First-principles data

When ZnLi<sub>4</sub>N<sub>2</sub> (R-3m) is calculated with perturbation theory (r2SCAN), the electronic permittivity, as AMSET was given it is 5.1.
We ran r²SCAN on Be<sub>2</sub>CuBS<sub>4</sub> (Pc) (temperature: 300, carriers: holes, doping: 19) and found that its electronic permittivity, as AMSET was given it is 6.1, its static permittivity, as AMSET was given it is 7.8, its polar phonon's effective energy is 74 meV and its longitudinal modulus, as AMSET was given it is 198 GPa.
When Bi2S3 (P-3m1) (temperature: 300, bands: hse06, carriers: electrons, doping: 19) is calculated with perturbation theory (r2SCAN), the electronic permittivity, as AMSET was given it is 10.8.
When wurtzite ZnS (P63mc) (temperature: 300, bands: hse06, carriers: holes, doping: 19) is calculated with perturbation theory (r2SCAN), the electronic permittivity, as AMSET was given it is 5.4.
When LaH3 (P63cm) (temperature: 300, bands: hse06, carriers: holes, doping: 19) is calculated with perturbation theory (r2SCAN), the electronic permittivity, as AMSET was given it is 5.9.
We ran perturbation theory (r2SCAN) on La3InAl2H18 (P-3) (temperature: 300, bands: hse06, carriers: holes, doping: 19) and found that its electronic permittivity, as AMSET was given it is 6.0.
When LiNaS (P4/nmm) (temperature: 300, carriers: holes, doping: 19) is calculated with r²SCAN, the electronic permittivity, as AMSET was given it is 3.6, the static permittivity, as AMSET was given it is 8.9, the polar phonon's effective energy is 37 meV and the longitudinal modulus, as AMSET was given it is 73 GPa.
When NbTlCl<sub>6</sub> (R-3) (temperature: 300, bands: hse06, carriers: holes, doping: 19) is calculated with perturbation theory (r2SCAN), the electronic permittivity, as AMSET was given it is 4.3.
When GeSiSbP3 (Pnma) (temperature: 300, bands: hse06, carriers: holes, doping: 19) is calculated with perturbation theory (r2SCAN), the electronic permittivity, as AMSET was given it is 10.4.
We ran perturbation theory (r2SCAN) on germanium diphosphide (Pnma) (temperature: 300, bands: hse06, carriers: holes, doping: 19) and found that its electronic permittivity, as AMSET was given it is 8.4.
When InSmSe<sub>2</sub> (R-3m) (temperature: 300, carriers: holes, doping: 19) is calculated with perturbation theory (PBEsol), the electronic permittivity, as AMSET was given it is 10.4.
When Li2Zn2Se3 (R-3m) (temperature: 300, bands: hse06, carriers: holes, doping: 19) is calculated with perturbation theory (r2SCAN), the electronic permittivity, as AMSET was given it is 5.7.
When wolframite indium tantalate (P2/c) (temperature: 300, bands: hse06, carriers: holes, doping: 19) is calculated with perturbation theory (r2SCAN), the electronic permittivity, as AMSET was given it is 4.5.
We ran r²SCAN on HfCaBr<sub>6</sub> (P-31m) and found that its electronic permittivity, as AMSET was given it is 3.2, its holes' deformation potential is 1.1 eV and its share of polar phonons in the pure crystal's scattering of holes at 300 K is 92 %.
When defect chalcopyrite In<sub>2</sub>HgTe<sub>4</sub> is calculated with perturbation theory (r2SCAN), the electronic permittivity, as AMSET was given it is 9.7.
We ran perturbation theory (r2SCAN) on beta-tellurium trioxide (temperature: 300, bands: hse06, carriers: holes, doping: 19) and found that its electronic permittivity, as AMSET was given it is 4.5.
We ran r²SCAN on RbCuMgSe2 (I-4m2) (temperature: 300, carriers: holes, doping: 19) and found that its electronic permittivity, as AMSET was given it is 4.9, its static permittivity, as AMSET was given it is 9.4, its polar phonon's effective energy is 18 meV and its longitudinal modulus, as AMSET was given it is 55 GPa.
We ran perturbation theory (r2SCAN) on Cd<sub>2</sub>Mg<sub>4</sub>Ba<sub>3</sub>As<sub>6</sub> (P31m) (temperature: 300, bands: hse06, carriers: electrons, doping: 19) and found that its electronic permittivity, as AMSET was given it is 8.8.
When NbHg<sub>2</sub>Cl<sub>7</sub> (Cc) (temperature: 300, bands: hse06, carriers: holes, doping: 19) is calculated with perturbation theory (r2SCAN), the electronic permittivity, as AMSET was given it is 4.5.
When ZnCd<sub>4</sub>Te<sub>5</sub> (I-4) (temperature: 300, bands: hse06, carriers: electrons, doping: 19) is calculated with perturbation theory (r2SCAN), the electronic permittivity, as AMSET was given it is 7.6.
When Ge<sub>2</sub>BiP<sub>3</sub> (Pnma) (temperature: 300, bands: hse06, carriers: holes, doping: 19) is calculated with perturbation theory (r2SCAN), the electronic permittivity, as AMSET was given it is 11.9.
We ran perturbation theory (r2SCAN) on Be<sub>4</sub>ZnSe<sub>5</sub> (Imm2) (temperature: 300, bands: hse06, carriers: holes, doping: 19) and found that its electronic permittivity, as AMSET was given it is 5.7.
When MgLi<sub>2</sub>H<sub>4</sub> (Cmmm) (temperature: 600, bands: hse06, carriers: holes, doping: 21) is calculated with perturbation theory (r2SCAN), the electronic permittivity, as AMSET was given it is 3.3.
When ScNaTe<sub>2</sub> (R-3m) (temperature: 600, bands: hse06, carriers: electrons, doping: 19) is calculated with perturbation theory (r2SCAN), the electronic permittivity, as AMSET was given it is 8.0.
We ran perturbation theory (r2SCAN) on sulvanite-type copper vanadium telluride (temperature: 300, bands: hse06, carriers: electrons, doping: 19) and found that its electronic permittivity, as AMSET was given it is 10.1.
We ran perturbation theory (r2SCAN) on PtGeTe (Pca2<sub>1</sub>) (temperature: 600, bands: hse06, carriers: holes, doping: 19) and found that its electronic permittivity, as AMSET was given it is 25.1.
We ran r²SCAN on AlCuTeSe (Pmm2) (temperature: 300, carriers: holes, doping: 19) and found that its electronic permittivity, as AMSET was given it is 7.8, its static permittivity, as AMSET was given it is 9.8, its polar phonon's effective energy is 36 meV and its longitudinal modulus, as AMSET was given it is 102 GPa.
When spinel zinc gallate (Fd-3m) (temperature: 300, bands: hse06, carriers: holes, doping: 19) is calculated with perturbation theory (r2SCAN), the electronic permittivity, as AMSET was given it is 3.8.
We ran perturbation theory (r2SCAN) on Be<sub>2</sub>GeO<sub>4</sub> (P2<sub>1</sub>/c) (temperature: 300, bands: hse06, carriers: electrons, doping: 19) and found that its electronic permittivity, as AMSET was given it is 3.0.
When thulium oxysulfide (P-3m1) is calculated with perturbation theory (PBEsol), the electronic permittivity, as AMSET was given it is 5.2.
We ran perturbation theory (r2SCAN) on RhLiSeS (P3m1) (temperature: 300, bands: hse06, carriers: holes, doping: 19) and found that its electronic permittivity, as AMSET was given it is 13.0.
When KSnGeH (P3m1) (temperature: 300, bands: hse06, carriers: electrons, doping: 19) is calculated with perturbation theory (r2SCAN), the electronic permittivity, as AMSET was given it is 10.0.